Calculated properties

According to RPBE, Ge (space group Fd-3m) (in shear on (111) along [11-2], other stresses relaxed) has a true stress in shear at 1.4% strain of 0.51 GPa, a true stress in shear at 3.5% strain of 1.24 GPa, a true stress in shear at 7% strain of 2.35 GPa, a true stress in shear at 10.5% strain of 3.30 GPa, a true stress in shear at 14% strain of 4.02 GPa and a true stress in shear at 17.5% strain of 4.50 GPa.
According to r²SCAN, Ga1 N1 (space group P63mc) (wurtzite structure, in shear on (11-22) along [11-2-3], other stresses relaxed) has a true stress in shear at 1.4% strain of 1.77 GPa, a true stress in shear at 3.5% strain of 4.45 GPa, a true stress in shear at 7% strain of 9.00 GPa, a true stress in shear at 10.5% strain of 13.2 GPa, a true stress in shear at 14% strain of 16.8 GPa and a true stress in shear at 17.5% strain of 19.8 GPa.
At the PBEsol level, an ordered alloy formed by replacing 1 out of every 8 Si atoms with Sn in Si (space group Fd-3m) (neutral Si7Sn cell of symmetry P-43m, in shear on (111) along [11-2], other stresses relaxed) shows a true stress in shear at 1.4% strain of 0.63 GPa, a true stress in shear at 3.5% strain of 1.51 GPa, a true stress in shear at 7% strain of 2.77 GPa, a true stress in shear at 10.5% strain of 3.76 GPa, a true stress in shear at 14% strain of 4.48 GPa and a true stress in shear at 17.5% strain of 4.91 GPa.
According to PBEsol, NiAl (space group Pm-3m) (in shear on (110) along [001], other stresses relaxed) has a true stress in shear at 1.4% strain of 1.74 GPa, a true stress in shear at 3.5% strain of 4.32 GPa, a true stress in shear at 7% strain of 8.40 GPa, a true stress in shear at 10.5% strain of 11.8 GPa, a true stress in shear at 14% strain of 14.5 GPa and a true stress in shear at 17.5% strain of 16.1 GPa.
According to r²SCAN, Ga2 O3 (space group C2/m) (β-gallia-type structure, axes b < c < a, β = 104°, in shear on (100) along [00-1], other stresses relaxed) has a true stress in shear at 21% strain of 15.5 GPa and a true stress in shear at 21.9% strain of 15.2 GPa.
At the PBEsol level, Nb (space group Im-3m) (in shear on (112) along [-1-11], other stresses relaxed) shows a true stress in shear at 1.4% strain of 0.46 GPa, a true stress in shear at 2.4% strain of 0.64 GPa, a true stress in shear at 3% strain of 0.69 GPa, a true stress in shear at 3.5% strain of 0.74 GPa, a true stress in shear at 7% strain of 2.18 GPa and a true stress in shear at 10.5% strain of 3.99 GPa.
According to RPBE, Al1 N1 (space group P63mc) (wurtzite structure, in shear on (11-20) along [0001], other stresses relaxed) has a true stress in shear at 1.4% strain of 1.54 GPa, a true stress in shear at 3.5% strain of 3.86 GPa, a true stress in shear at 7% strain of 7.68 GPa, a true stress in shear at 10.5% strain of 11.4 GPa, a true stress in shear at 14% strain of 15.0 GPa and a true stress in shear at 17.5% strain of 18.3 GPa.
At the PBEsol level, Ta (space group Im-3m) (in shear on (123) along [11-1], other stresses relaxed) shows a true stress in shear at 1.4% strain of 0.88 GPa, a true stress in shear at 3.5% strain of 2.18 GPa, a true stress in shear at 7% strain of 4.20 GPa, a true stress in shear at 10.5% strain of 5.04 GPa, a true stress in shear at 14% strain of 6.21 GPa and a true stress in shear at 17.5% strain of 8.12 GPa.
According to PBEsol, C1 Si1 (space group F-43m) (in shear on (111) along [1-10], other stresses relaxed) has a true stress in shear at 21% strain of 24.7 GPa, a true stress in shear at 24.5% strain of 26.8 GPa, a true stress in shear at 28% strain of 28.2 GPa, a true stress in shear at 31.5% strain of 29.2 GPa, a true stress in shear at 35% strain of 29.3 GPa and a true stress in shear at 38.5% strain of 28.4 GPa.
According to PBEsol, ZrB2 (space group P6/mmm) (AlB2-type structure, in shear on (11-22) along [-1-123], other stresses relaxed) has a true stress in shear at 42% strain of 40.8 GPa.
At the r²SCAN level, Si3N4 (space group P63/m) (β-Si3N4-type structure, in shear on (0001) along [-12-10], other stresses relaxed) shows a true stress in shear at 1.4% strain of 1.54 GPa, a true stress in shear at 3.5% strain of 3.85 GPa, a true stress in shear at 7% strain of 7.64 GPa, a true stress in shear at 10.5% strain of 11.4 GPa, a true stress in shear at 14% strain of 15.0 GPa and a true stress in shear at 17.5% strain of 18.6 GPa.
At the PBEsol level, Mo (space group Im-3m) (in shear on (110) along [1-11], other stresses relaxed) shows a true stress in shear at 19.1% strain of 16.6 GPa, a true stress in shear at 21% strain of 16.4 GPa and a true stress in shear at 24.5% strain of 15.0 GPa.